formula  space group  system  method  remark  result
Sr-Ni-Zn compound SrNi2Zn3  P6/mmm  -  DFT (PBEsol)  -  density of states within about 0.4 eV of the Fermi level 0.500 states/eV per atom; shear modulus (Hill average) 43.70 GPa; Young's modulus (Hill average) 113.2 GPa; elastic constant C11 133.0 GPa; elastic constant C12 50.91 GPa; elastic constant C13 76.70 GPa
Ta-W compound TaW3  P4/mmm  zirconium atom occupying a tantalum lattice site, sublattice concentration 1/8  hybrid DFT (HSE06)  -  density of states within about 0.4 eV of the Fermi level 0.347 states/eV per atom
strontium iridium nitride (Sr3IrN3)  P6_3/m  -  rMS-RPBEl  -  density of states within about 0.4 eV of the Fermi level 0.605 states/eV per atom
Ti-Sn compound Ti3Sn  Pm-3m  copper atom occupying a tin lattice site, sublattice concentration 1/8  hybrid DFT (HSE06)  -  density of states within about 0.4 eV of the Fermi level 0.913 states/eV per atom
Pt2 Se5 Ta1 Te1  Cm  -  rev-vdW-DF2  -  density of states within about 0.4 eV of the Fermi level 0.302 states/eV per atom
Pd3 Se3 Te1  Cm  -  DFT (PBEsol)  -  density of states within about 0.4 eV of the Fermi level 0.489 states/eV per atom; shear modulus (Hill average) 25.10 GPa; Young's modulus (Hill average) 68.58 GPa; energy of mixing from Pd3Te4 and Pd3Se4 in the C2/m structure 11.15 meV/atom; Poisson's ratio (Hill average) 0.366; longitudinal speed of sound in a polycrystal 3.824 km/s
Sr4In2N  I41/amd  Hf substituting for Sr (13-fold site), 1 in 16  DFT (PBEsol)  -  density of states within about 0.4 eV of the Fermi level 0.382 states/eV per atom
zirconium rhenium selenide (ZrReSe4)  P-1  neutral antisite zirconium on the rhenium sublattice, 36-atom host supercell  HSE06+D3(BJ)  -  density of states within about 0.4 eV of the Fermi level 0.259 states/eV per atom
VCo3  Pm-3m  Cd substituting for Co, 1 in 24  DFT (LDA)  -  density of states within about 0.4 eV of the Fermi level 1.018 states/eV per atom
zirconium manganese phosphide (ZrMnP)  Pnma  hafnium atom occupying a zirconium lattice site, x_Hf = 12.5%  OFR2  -  density of states within about 0.4 eV of the Fermi level 0.417 states/eV per atom; spin polarisation near the Fermi level -22.32 %; net spin moment of the cell 15.68 μB; largest spin moment on one atom 2.113 μB
Zr-Ag-Zn compound Zr2AgZn6  P6/mmm  neutral antisite zirconium on the zinc sublattice, 27-atom host supercell  DFT (r2SCAN)  -  density of states within about 0.4 eV of the Fermi level 0.505 states/eV per atom
Ta-W compound Ta4W3  I4/mmm  -  r2SCAN+SOC  -  density of states within about 0.4 eV of the Fermi level 0.831 states/eV per atom
yttrium germanide (Y2Ge3)  Immm  neutral interstitial yttrium, 25-atom host supercell  hybrid DFT (HSE06)  -  density of states within about 0.4 eV of the Fermi level 0.359 states/eV per atom
potassium scandium ruthenium oxide (K2ScRuO6)  Fm-3m  neutral antisite scandium on the potassium sublattice, 40-atom host supercell  DFT (LDA)  -  density of states within about 0.4 eV of the Fermi level 0.442 states/eV per atom
Ba-Sr-Pt-Ga compound BaSrPt2Ga2  P-3m1  rubidium atom occupying a barium lattice site, sublattice concentration 1/4  SOGGA  -  density of states within about 0.4 eV of the Fermi level 0.594 states/eV per atom
C1 S3 Te3 Y8  R-3m  selenium atom occupying a sulfur lattice site, sublattice concentration 1/6  HSE12s  -  density of states within about 0.4 eV of the Fermi level 0.388 states/eV per atom
Pt2Te3  R-3m  Sn substituting for Pt (next to 6 Te), 1 in 16  DFT (LDA)  -  density of states within about 0.4 eV of the Fermi level 0.365 states/eV per atom
Cu3AsS4  I-42m  Ga substituting for Cu (site 1 of 2), 1 in 12  vdW-DF2  -  density of states within about 0.4 eV of the Fermi level 0.296 states/eV per atom
SrCa3Zn8  P3m1  neutral Sr-on-Ca antisite (next to 3 Ca, 1 Sr and 12 Zn), 36-atom cell  hybrid DFT (HSE06)  -  density of states within about 0.4 eV of the Fermi level 0.380 states/eV per atom
Y-Pd-Cu compound Y2Pd5Cu5  Pmmm  platinum atom occupying a palladium lattice site (next to 4 Cu, 5 Pd and 3 Y), sublattice concentration 1/10  DFT (PBEsol)  -  density of states within about 0.4 eV of the Fermi level 0.336 states/eV per atom
MoAl  Fd-3m  -  hybrid DFT (HSE06)  doubtful: the average over energy may be far from the value at the Fermi level itself, and can even change the other way  density of states within about 0.4 eV of the Fermi level 0.252 states/eV per atom
Ti-Mo compound TiMo4  R-3m  scandium atom occupying a titanium lattice site, sublattice concentration 1/7  DFT (PBEsol)  -  density of states within about 0.4 eV of the Fermi level 0.609 states/eV per atom
C3 N4 Nb4 Ta3  P3m1  sulfur atom occupying a nitrogen lattice site (site 3 of 4), x_S = 25%  DFT (r2SCAN)  -  density of states within about 0.4 eV of the Fermi level 0.386 states/eV per atom
Cd1 Pb2 S2 Se1  I4/mmm  -  DFT (PBEsol)  -  density of states within about 0.4 eV of the Fermi level 0.124 states/eV per atom; shear modulus (Hill average) 25.29 GPa; Young's modulus (Hill average) 66.45 GPa; elastic constant C11 95.18 GPa; elastic constant C12 55.18 GPa; elastic constant C13 26.07 GPa
gallium germanide (Ga8Ge)  C2/m  lithium atom occupying a gallium lattice site (next to 8 Ga and 1 Ge), sublattice concentration 1/24  DFT (r2SCAN)  -  density of states within about 0.4 eV of the Fermi level 0.349 states/eV per atom
Mg-Pt-Bi compound MgPt6Bi  P4/mmm  neutral antisite bismuth on the platinum sublattice (next to 4 Bi and 8 Pt), 32-atom host supercell  DFT (PBEsol)  -  density of states within about 0.4 eV of the Fermi level 0.596 states/eV per atom
Mo1 S3 Se1 Ta1  R3m  -  HSE06+D3(BJ)  doubtful: the cells may differ in a second way, such as a distortion that only some of them made, so their differences needn't come from the stated change  density of states within about 0.4 eV of the Fermi level 0.309 states/eV per atom
La-Rh-Zn compound La6RhZn2  P-62m  -  hybrid DFT (HSE06)  -  density of states within about 0.4 eV of the Fermi level 1.011 states/eV per atom
yuanjiangite (AuSn)  -  -  WC  -  density of states within about 0.4 eV of the Fermi level 0.342 states/eV per atom
Mn-Fe-Co-Ni compound MnFe5CoNi5  P4mm  -  PBEsol+SOC  -  density of states within about 0.4 eV of the Fermi level 1.002 states/eV per atom; largest spin moment on one atom 2.480 μB; largest orbital moment on one atom, in size 0.054 μB
C15 ScCo2  -  -  DFT (r2SCAN)  -  density of states within about 0.4 eV of the Fermi level 0.853 states/eV per atom; spin polarisation near the Fermi level -50.21 %; largest spin moment on one atom 1.500 μB
AuCu6In  P-6m2  neutral Cu vacancy (site 2 of 2), 24-atom cell  SCAN+rVV10  -  density of states within about 0.4 eV of the Fermi level 0.278 states/eV per atom